DFT results

| crystal | symmetry | theory | spectral reflectance R(λ) at 450 nm [%] | spectral reflectance R(λ) at 550 nm [%] | spectral reflectance R(λ) at 633 nm [%] | spectral reflectance R(λ) at 650 nm [%] |
|---|---|---|---|---|---|---|
| La2Rh3Bi2 | I213 | r²SCAN | 41 | 44 | 46 | 47 |